Calculated properties

Within optB88-vdW, Mg at the In position (site 5 of 5) in In5Al2N3As4 in No. 160 (on 1 of 15 sublattice sites) is found to have a density of electronic states g(E) within roughly 0.4 eV on either side of the Fermi level of 0.099 states/eV per atom.